Calculated properties

| crystal | symmetry | case | method | result | lab value |
|---|---|---|---|---|---|
| Ca2MnO4 (dicalcium manganate) | - | thin (010)-oriented layer, slab thickness of about 14 Å, indexed in the ordered cell, Ca atoms nearest the surface replaced with Pb | HSE | largest spin moment on one atom 3.080 μB | - |
| Hf2Mo2C3(1 1 0) | #12 | 9.0 Å thick film | HSE12s | work function 2.82 eV | - |
| Nb3S4 | #176 | Mo incorporated on the Nb sublattice (MoNb), substituted fraction x = 1/12 | DFT-LDA | density of states within about 0.4 eV of the Fermi level 0.399 states/eV per atom | - |
| SrScCuSSe2 | Cmcm | (110) surface, 3.7 Å film | r²SCAN | ionization potential 4.87 eV | - |
| Hf3Ge2 | #127 | Ir incorporated on the Ge sublattice (IrGe), substituted fraction x = 1/12 | optPBE-vdW | density of states within about 0.4 eV of the Fermi level 0.702 states/eV per atom | - |
| Ba2PtCuZn6(11-20) | #166 | 9.9 Å thick film | GGA-PBEsol | work function 3.50 eV | - |
| MgSn2Pb2Se5 | #8 | - | HSE | density 6.576 g/cm³; mean distance to the nearest neighbour 2.837 Å; lattice constant a 14.10 Å; lattice constant b 4.222 Å; lattice constant c 10.48 Å; β of the conventional cell 119.9 ° | - |
| PdGaO2 | R-3m | (10-10) surface, 8.4 Å film | r²SCAN | density of states within about 0.2 eV of the Fermi level 0.319 states/eV per atom | - |
| PtS | P42/m | - | r2SCANh | computed widest gap near the Fermi level 1.126 eV; computed gap between filled and empty levels 1.126 eV | PtS (P42/mmc): optical gap 0.8 eV (300 K, direct) |
| Ag2ClI | I-42d | - | r²SCAN | elastic Debye temperature 84.52 K | - |
| PdSnSe3 | #12 | - | HSE | computed widest gap near the Fermi level 1.446 eV; computed gap between filled and empty levels 1.446 eV | - |
| Ga3B2P3Sb2 | #160 | Al incorporated on the Ga sublattice (AlGa) (next to 3 P), doped with 16.7% aluminum | GGA-PBEsol | density of states within about 0.4 eV of the Fermi level 0.147 states/eV per atom | - |